First-principles data

According to r2SCAN+rVV10, P6/mmm NbAu₂ (101̄0) on top of Pbcn Mo₂C (010) has a work of separation of 4.92 J/m² and a shortest distance across of 2.12 Å.

At the r2SCAN+rVV10 level, P6₃/mmc Mg (101̄1) on top of Pca2₁ HfO₂ (110) (remark: this method failed a lab check: work of separation) shows a work of separation of 1.40 J/m².

According to DFT-r2SCAN, C3 Ti5 Zn2 in #166 has a density of 5.18 g/cm³, an energy above competing phases of 44 meV/atom, a cohesive energy of 5.63 eV/atom and a states at Fermi level of 0.39 per eV per atom.

According to r2SCAN+rVV10 with HSE06 band edges, the P6₃/mmc BN (0001)/P3̄m1 MgI₂ (0001) interface has a valence offset (film less substrate) of 0.468 eV and a conduction offset (film less substrate) of 1.85 eV.